bare Si(100), with buckled dimers (p(2×2)), reaction GaMe3 → GaMe2* + Me* (dissociative adsorption), slab area 1.18 nm² per cell | HSE06-D3(BJ)//r²SCAN+rVV10 (remark: its k-points omit Γ, so the gap may be too wide) | computed thin-slab band gap with surface states for the starting surface: 0.80 eV | pre-reaction HOMO level of the slab relative to E_vac: -5.50 eV | vacuum-referenced LUMO level of the slab prior to the reaction: -4.70 eV | computed HOMO–LUMO gap of the thin slab with adsorbed reaction products (including surface states): 1.02 eV
α-cristobalite SiO2(101) surface with 4.9 single silanols/nm², etch step (*O)2SnF2 + HF(g) + H2O(g) → (*O)SnF3···*OH + H2O(g) (HF adding across the Sn-O back bond, with H2O as the proton's relay; once the site has reacted with 1 HF; Sn in place of the reacting Si atom; the site also has a dative bond to *OH), supercell cross-section 1.63 nm² | HSE06-D3(BJ)//r²SCAN+rVV10 | computed electronic band gap of the thin slab prior to the step, with surface states included: 6.07 eV | E_HOMO (slab, before reaction, vs. vacuum): -9.27 eV | E_LUMO − E_vac of the slab before reaction: -3.20 eV | computed post-step slab gap (thin slab, incl. surface states, free of gaseous products): 6.66 eV | vacuum-referenced energy of the slab's highest occupied state after reaction and desorption of any volatile product: -9.37 eV | lowest unoccupied eigenvalue of the reacted slab, referenced to the vacuum level, with no gas-phase products present: -2.71 eV
β-Si3N4(0001) with surface group densities of 6.0 nm⁻² for NH2 and 6.0 nm⁻² for NH, etch step (*N)2(*NH)Si(OH) + HF(g) + H2O(g) → (*N)2SiF(OH)···*NH2 + H2O(g) (HF adding across the Si-N back bond (to *NH), with H2O as the proton's relay), supercell cross-section 1.50 nm² | HSE06-D3(BJ)//r²SCAN+rVV10 | computed electronic band gap of the thin slab prior to the step, with surface states included: 4.39 eV | E_HOMO (slab, before reaction, vs. vacuum): -5.08 eV | E_LUMO − E_vac of the slab before reaction: -0.69 eV | computed post-step slab gap (thin slab, incl. surface states, free of gaseous products): 4.40 eV | vacuum-referenced energy of the slab's highest occupied state after reaction and desorption of any volatile product: -5.23 eV | lowest unoccupied eigenvalue of the reacted slab, referenced to the vacuum level, with no gas-phase products present: -0.83 eV